First-principles data

YScGe2(110) slab (space group Pmmn, No. 59) by DFT-r2SCAN => surface energy 1.0 J/m²
NbRh(011) slab (space group Pmma, No. 51) by r²SCAN+rVV10 => surface energy 2.6 J/m²
Ca2Pt3Ga(0001) slab (space group R-3m, No. 166), another cut by DFT-r2SCAN => surface energy 1.1 J/m²
CaAu (space group I41/amd), (112) surface by DFT-PBE => surface energy 0.6 J/m²
KTh2C2Te2 (space group C2/m), (112) surface by r²SCAN+rVV10 => surface energy 0.7 J/m²
Cu3Au-type PaIr3(110) slab by DFT-r2SCAN => surface energy 2.6 J/m²
BaLaNi2N2(010) slab (space group Pmn2_1, No. 31), no spin by DFT-r2SCAN => surface energy 0.4 J/m²
La2IrGe2(010) slab (space group Cmcm, No. 63) by r²SCAN+rVV10 => surface energy 0.7 J/m²
RaNiPdSi2 (space group Pbcm), (001) surface, no spin by r²SCAN+rVV10 => surface energy 0.9 J/m²
BaPd (space group Pm-3m), (211) surface by DFT-PBE => surface energy 0.4 J/m²
K3Bi4Te8(01-12) slab (space group R-3m, No. 166) by DFT-r2SCAN => surface energy 0.1 J/m²
Zr3Mo2Ga4(10-11) slab (space group P6_3/mcm, No. 193) by DFT-r2SCAN => surface energy 2.0 J/m²
AcPtSn(101) slab (space group Pnma, No. 62) by r²SCAN+rVV10 => surface energy 0.9 J/m²
BaSrIr4 (space group F-43m), (111) surface by DFT-PBE => surface energy 0.9 J/m²
Na3Mg2SbO6(10-1) slab (space group C2/m, No. 12) by r²SCAN+rVV10 => surface energy 1.1 J/m²
VPS(011) slab (space group Immm, No. 71) by DFT-PBE => surface energy 0.4 J/m²
AgCd(221) slab (space group Pm-3m, No. 221) by DFT-r2SCAN => surface energy 0.9 J/m²
B19 MoPt(011) slab by r²SCAN+rVV10 => surface energy 3.0 J/m²
CaAl2Ge2(10-11) slab (space group P-3m1, No. 164) by DFT-PBE => surface energy 0.5 J/m²
PbF4 (space group I4/mmm), (001) surface by DFT-r2SCAN => surface energy 0.1 J/m²
ScPtSn(11-21) slab (space group P-62m, No. 189) by DFT-r2SCAN => surface energy 1.1 J/m²
RhPt4SnP (space group P4/mmm), (001) surface by DFT-r2SCAN => surface energy 1.4 J/m²
Nb3S4(21-30) slab (space group P6_3/m, No. 176) by DFT-PBE => surface energy 0.8 J/m²
HgU2O7(01-12) slab (space group R-3m, No. 166) by r²SCAN+rVV10 => surface energy 0.9 J/m²
fluorite-type PbO2(111) slab by r²SCAN+rVV10 => surface energy 0.8 J/m²
Nb3Os2CuSn3(10-10) slab (space group P-62m, No. 189) by DFT-r2SCAN => surface energy 1.3 J/m²
Ti2AlN (space group P63/mmc), (20-21) surface by DFT-r2SCAN => surface energy 2.3 J/m²
MgCu2-type BaPt2(111) slab, another cut by DFT-r2SCAN => surface energy 1.0 J/m²
PtSiS(201) slab (space group P2_13, No. 198) by DFT-r2SCAN (remark: may be polar) => surface energy 1.6 J/m²
YAl(110) slab (space group Pm-3m, No. 221) by r²SCAN+rVV10 => surface energy 1.3 J/m²
Y3Sn(111) slab (space group Pm-3m, No. 221) by DFT-PBE => surface energy 0.9 J/m²
ScMgAu2(111) slab (space group Fm-3m, No. 225) by r²SCAN+rVV10 => surface energy 1.4 J/m²